| Crystal | Symmetry | Case | Functional | Remark | log₁₀[Φ/(atoms m⁻¹ s⁻¹)] at 100 °C | log₁₀[Φ/(atoms m⁻¹ s⁻¹)] at 400 °C | log₁₀[Φ/(atoms m⁻¹ s⁻¹)] at 800 °C |
|---|---|---|---|---|---|---|---|
| Al3Ru2 | I4/mmm, #139 | Ar interstitial migration, in the fastest direction, within the (001) plane, under 1 bar of Ar, as if the solution stayed dilute and no compound formed | r²SCAN + harmonic transition-state theory | not checked against measurements; the small cell strains the interstitial, raising its energy; the small cell strains the saddle, raising its energy; a lower path may have been missed | -145.5 | -74.1 | -40.9 |